Computed values

Formula & Case & observed & Functional & Largest spin moment on one atom [μB] \\
\hline
hexagonal close-packed Tm & ε$_{biax}$ = -3% in the (0001) plane & unstrained Tm (hexagonal, P63/mmc): ordered moment = 7 μB (for Tm, neutron diffraction) & DFT-PBE & 1.211 \\